Computed values

Task: estimate the r²SCAN+rVV10 result for one adsorbed Mo atom on a (111)-oriented Au substrate compressed by 1.5% along both in-plane directions (remark: the adatom is metastable, as it's lower once it enters or rearranges the surface).
Answer: nearest Au neighbor distance at the minimum-energy binding site 2.73 Å, height h at the preferred adsorption site, above the top atom of the clean surface 2.12 Å, Bader charge in the most favourable adsorption site 0.69 e and magnitude of the Hirshfeld atomic spin population N↑ − N↓ of the adatom at the minimum-energy site 4.22 μ_B